Formula, Symmetry, System, Functional, Result
MnCo2Pt9, "P4/mmm, #123", -, TM, electronic density of states near the Fermi level (within about 0.4 eV) 0.835 states/eV per atom; degree of spin polarisation around EF -8.61 %; maximum site-projected spin moment 3.755 Bohr magnetons
In2Al6N4Sb3As, "Cm, #8", lattice parameters set to Ga2Al6N4Sb3As values, DFT-PBEsol, electronic density of states near the Fermi level (within about 0.4 eV) 0.288 states/eV per atom